tetragonal Hf2Nb2Au intermetallic [I4/mmm, no. 139]
functional: r2SCAN meta-GGA
cell volume per atom: 19.1 Å^3/atom

tetragonal Y2RuAu intermetallic [P4/mmm, no. 123]
functional: r2SCAN meta-GGA
cell volume per atom: 21.3 Å^3/atom

rhombohedral Mg6In12Sn intermetallic [R-3m, no. 166]
functional: r2SCAN meta-GGA
cell volume per atom: 25.4 Å^3/atom

triclinic Pd3Ag5Au2 intermetallic [P-1, no. 2]
functional: r2SCAN meta-GGA
cell volume per atom: 16.5 Å^3/atom